Calculations on GeInMn [I4mm, tetragonal] (on the lattice of MnAlGe) with DFT-r2SCAN yield an avg. NN distance rNN of 2.463 Å and a mean bond length between the In site and its 10 nearest neighbours of 2.611 Å.
With DFT-PBEsol, we obtain for FeP2Ru [P21/m, monoclinic] (+1% biaxial strain in the (001) plane, other dimensions held) an avg. NN distance rNN of 2.270 Å, a shortest center-to-vertex distance in the Ru coordination polyhedron of 2.357 Å and a d_max from Ru to its first coordination shell of 2.490 Å.
Calculations on Al2BaO6Sn [R-3, rhombohedral] (on the lattice of BaAl2PbO6) with DFT-HSE06 yield an avg. NN distance rNN of 2.011 Å and a mean bond length between the Sn site and its 6 nearest neighbours of 2.077 Å.
Calculations on fluorite CaF2 (+3% biaxial strain in the (110) plane, other dimensions held) with DFT-HSE06 yield an avg. NN distance rNN of 2.394 Å, a shortest center-to-vertex distance in the Ca coordination polyhedron of 2.394 Å and a d_max from Ca to its first coordination shell of 2.436 Å.
Calculations on Pb4CdTe5 [C2/m] (on the lattice of Pb4ZnTe5) with DFT-HSE06 yield an avg. NN distance rNN of 3.101 Å and a mean bond length between the Cd site and its 6 nearest neighbours of 3.078 Å.
With DFT-HSE06, we obtain for LaO6Sr2Ta [R-3, rhombohedral] (on the lattice of Ba2LaTaO6) an avg. NN distance rNN of 2.170 Å and a mean bond length between the Sr site and its 3 nearest neighbours of 2.564 Å.
With DFT-r2SCAN, we obtain for TaRu3 [Pm-3m] (on the lattice of VRu3) an avg. NN distance rNN of 2.669 Å and a mean bond length between the Ta site and its 12 nearest neighbours of 2.669 Å.
With DFT-r2SCAN, we obtain for InLa2MgNi [P4/mmm, tetragonal] (+3% shear strain between [110] and [001]) an avg. NN distance rNN of 2.781 Å, a shortest center-to-vertex distance in the La coordination polyhedron of 2.650 Å and a d_max from La to its first coordination shell of 2.650 Å.
With DFT-r2SCAN, we obtain for Rh2O3(II)-type In2O3 (+2.4% shear strain between [001] and [010]) an avg. NN distance rNN of 2.142 Å, a shortest center-to-vertex distance in the O coordination polyhedron of 2.129 Å and a d_max from O to its first coordination shell of 2.309 Å.
Calculations on Ti2MnCdC [I4/mmm] (on the lattice of Sc2MnCdC) with DFT-r2SCAN yield an avg. NN distance rNN of 2.318 Å and a mean bond length between the Ti site and its 2 nearest neighbours of 2.303 Å.
With r²SCAN+D3(BJ), we obtain for orthorhombic CuGeO3 [Pmma, orthorhombic] (+4.5% shear strain between [001] and [100]) an avg. NN distance rNN of 1.792 Å, a shortest center-to-vertex distance in the Cu coordination polyhedron of 1.931 Å and a d_max from Cu to its first coordination shell of 1.942 Å.
With DFT-PBEsol, we obtain for MnRu5Co6 [Cmmm] (on the lattice of MnFe5Co6) an avg. NN distance rNN of 2.430 Å and a mean bond length between the Ru site and its 12 nearest neighbours of 2.466 Å.
With DFT-r2SCAN, we obtain for Hf2S2TeSe [Imm2] (on the lattice of Re2S2TeSe) an avg. NN distance rNN of 2.525 Å and a mean first-shell distance ⟨R⟩ for the Hf site of 2.749 Å.
With DFT-r2SCAN, we obtain for GaSnO3 [P-31m] (on the lattice of AlSnO3) an avg. NN distance rNN of 1.946 Å and a mean bond length between the Ga site and its 6 nearest neighbours of 1.943 Å.
Calculations on Rh2Al2Sn [P-3m1] (on the lattice of Rh2In2Sn) with DFT-r2SCAN yield an avg. NN distance rNN of 2.630 Å and a mean bond length between the Al site and its 11 nearest neighbours of 2.975 Å.
With r²SCAN+rVV10, we obtain for ZrNbSe4 [P2/m] (+3% uniaxial strain along [001], other dimensions held) an avg. NN distance rNN of 2.638 Å, a shortest center-to-vertex distance in the Zr coordination polyhedron of 2.684 Å and a d_max from Zr to its first coordination shell of 2.710 Å.